formula & space group & system & functional & remark & E$_{surf}$ [J m⁻²] \\
\hline
tetragonal ScAlZr$_{12}$N$_{16}$ & P4/mmm & (001)-oriented surface & r2SCAN meta-GGA & - & 1.4 \\
LiNi2Al & Fm-3m & (110) surface & r2SCAN meta-GGA & - & 1.6 \\
half-Heusler TiNiPb & - & (100)-oriented surface, NM calculation & r2SCAN meta-GGA & - & 1.7 \\
monoclinic Zn$_{10}$Ni$_3$O$_{16}$ & C2/m & (10$\bar{1}$)-oriented surface, NM calculation & r²SCAN+U & may be polar & 1.2 \\
cubic TiFeIrAl & F$\bar{4}$3m & (110)-oriented surface, NM calculation & r2SCAN meta-GGA & - & 2.9 \\
rhombohedral MgAl$_3$ & R$\bar{3}$m & (10$\bar{1}$1)-oriented surface & DFT (PBEsol) & - & 0.9 \\
Ti3Al7C2 & P-3m1 & (0001) surface & r2SCAN meta-GGA & - & 1.0 \\
hexagonal Ti$_4$GeB$_2$N$_2$ & P$\bar{6}$m2 & (10$\bar{1}$3)-oriented surface & r2SCAN meta-GGA & - & 2.1 \\
hexagonal Ba$_3$Ti$_3$O$_6$(BO$_3$)$_2$ & P$\bar{6}$2m & (10$\bar{1}$1)-oriented surface & r2SCAN meta-GGA & - & 0.9 \\
Tl5SrTiNbSe8 & P21 & (10-1) surface & r²SCAN+rVV10 & - & 0.3 \\
rhombohedral KScS$_2$ & R$\bar{3}$m & (10$\bar{1}$7)-oriented surface & r²SCAN+rVV10 & - & 0.6 \\
TlAuS & Cmcm & (110) surface & r2SCAN meta-GGA & - & 0.2 \\
MgGeSb2 & I-42d & (001) surface & r2SCAN meta-GGA & may be polar & 0.6 \\
orthorhombic RbLiHgTe$_2$ & Pnma & (100)-oriented surface & r²SCAN+rVV10 & - & 0.3 \\
tetragonal Sn$_4$S$_5$ & I4/m & (101)-oriented surface & r²SCAN+rVV10 & perhaps lowered by a distortion & 0.3 \\
MgBeP2S6 & P-31c & (0001) surface & r²SCAN+rVV10 & - & 0.1 \\
hexagonal W$_2$ReC$_3$ & P$\bar{6}$m2 & (10$\bar{1}$3)-oriented surface & r2SCAN meta-GGA & - & 3.8 \\
Bi2Sb2Te & R-3m & (10-11) surface & r²SCAN+rVV10 & - & 0.3 \\
cubic ScMgZn$_2$ & Fm$\bar{3}$m & (331)-oriented surface & r2SCAN meta-GGA & - & 1.4 \\
rhombohedral BiSbS$_3$ & R3m & (0001)-oriented surface & r2SCAN meta-GGA & - & 0.0 \\
tetragonal MgTiNi$_2$Bi$_2$ & I$\bar{4}$2d & (100)-oriented surface, NM calculation & r2SCAN meta-GGA & - & 1.3 \\
orthorhombic LiIn$_3$GaP$_3$TeS & Imm2 & (010)-oriented surface & r²SCAN+rVV10 & - & 0.8 \\
orthorhombic AgZn$_3$ & Pmm2 & (100)-oriented surface & r2SCAN meta-GGA & - & 0.9 \\
tetragonal LaNi$_2$P$_2$ & I4/mmm & (001)-oriented surface, NM calculation & r2SCAN meta-GGA & - & 1.2 \\